Calculated properties

* amorphous Ga-Zn oxide (Ga:Zn = 5:1), O atom (neighbours Ga at 1.82 Å (which has 4 O), Ga at 1.90 Å (3 O), Zn at 1.98 Å (4 O); 2.97 Å from the defect) at an O vacancy with one H 2.1 Å away (charge -1; as H on metal; the missing O was bonded to 3 Ga; the metals nearest to the vacant site are Ga at 1.5 Å, Ga at 1.6 Å, Ga at 2.1 Å, Ga at 3.2 Å and Zn at 3.3 Å): DFT-r2SCAN (remark: not checked against measurements; a learned potential made the glass; metals trap two of the electrons; without the cell's charged background, about 0.2 eV higher per unit of positive charge; with the core hole its sign may differ) initial-state chemical shift of the O 1s binding energy from its mean in the defect-free film -0.22 eV, change in the atom's initial-state O 1s binding energy on introducing the defect -0.66 eV
* GaF3(01-12), fivefold site, ligand transfer F* + NbCl5 → Cl* + NbFCl4, which hands Cl to a top Ga atom (originally bonded to 5 F), in-plane supercell area: 2.01 nm2: r2SCAN+rVV10 (remark: not checked against measurements) relative energy of the most stable bound configuration found, referenced to the separated reactants -2.41 eV
* amorphous phase of In-Ga-Zn-O with 3:2:1 cation stoichiometry, O atom (bonded to 3 In; 3.71 Å from the defect) at an O vacancy (charge 0; the missing O was bonded to 2 In, 1 Ga and 1 Zn; nearest metals Zn at 1.5 Å, Ga at 1.7 Å, In at 2.2 Å, In at 2.7 Å and In at 3.2 Å): LAK on r2SCAN geometries (remark: such values missed their lab check; a learned potential made the glass) ¹⁷O C_Q 4.77 MHz
* α-cristobalite SiO2(101) surface with 2.4 OSi(CH3)3 and 2.4 OH groups per nm², C atom (in a molecule with no bond to the surface; bonded to H, C and N; 0.2 Å above the adsorbate-free surface's top heavy atom) of intact adsorbed imidazole, 0.61 nm⁻² coverage: HSE06 ΔSCF on r2SCAN+rVV10 geometries (remark: not checked against measurements; one of several forms of this termination) core-level C 1s binding-energy shift (relative to C bonded to H, C and N in gaseous imidazole, 1.37 and 1.37 Å from its heavy neighbours) -0.45 eV
* β-Si3N4(0001) with 6.0 NH2 and 6.0 NH per nm², band of the twist of NH2 bonded to Hf and Si (mixed with the wag of NH2 bonded to Hf and Si; the higher in wavenumber of 2 such; one mode per cell) at the reacting site before the step N-HfCl(NH2)2* + NH3 → N-Hf(NH2)3* + HCl (earlier: HfCl4 binds at N-H and loses Cl as HCl, then NH3 replaces the grafted group's Cl with NH2, releasing HCl (twice)), 1.5 nm² cell: DFT-PBEsol (remark: such values missed their lab check in r2SCAN+rVV10) band position (harmonic approximation) 1048 cm⁻¹
* diamond-cubic Ge (Fd-3m, No. 227), S_Ge–Bi_Ge, at the measured lattice, charge 0, spin 1/2, about Cs symmetry, nucleus: Ge with 3 Ge at 2.43 to 2.45 Å and 1 Bi at 2.72 Å, 6.18 Å from the atom with the most spin: PBEsol on HSE06 geometries (remark: this charge is never the stable one; sensitive to the k-mesh) N↑ − N↓ in the atom's Voronoi cell 0.020 electrons
* In-Zn-O in the amorphous phase (In:Zn at. ratio 1:2), O atom (bonded to 1 In and 3 Zn; 3.18 Å from the defect) at an O vacancy (charge +2; the missing O was bonded to 2 In and 2 Zn; nearest metals Zn at 2.2 Å, Zn at 2.7 Å, In at 2.8 Å, In at 3.0 Å and Zn at 3.1 Å): DFT-r2SCAN (remark: such values missed their lab check; a learned potential made the glass) ¹⁷O C_Q -2.81 MHz, quadrupolar asymmetry parameter η_Q 0.80
* glassy TiO2, reaction Ti-O + HBr → Ti-Br + H-O of one molecule with one Ti-O bond, one site selected for a low-lying transition state and product, d(Ti–O) = 2.08 Å, ∠Ti–O–Ti = 143°, attacked Ti with 5 O neighbors, leaving O with 2 Ti: PBE0-D3(BJ) on r2SCAN+rVV10 geometries (remark: the same calculation in r2SCAN+rVV10 missed its lab check on reaction energies; a learned potential made the glass; other bonds change too; the search is unsure in glasses with a metal; the molecule falls apart with no barrier; the attacked bond doesn't fully break) E(product) − E(empty glass) − E(free molecule) -0.62 eV